Calculated properties

In3BN3P (P3m1) / PBEsol+D3(BJ)-ATM (remark: doubtful; without LO-TO splitting) / maximum zone-center phonon frequency (no LO-TO splitting): 920 cm-1
cubic VFeCoGa (F-43m, #216), (001) in-plane biaxial strain of -1.6% / PBEsol (remark: without LO-TO splitting) / maximum zone-center phonon frequency (no LO-TO splitting): 261 cm-1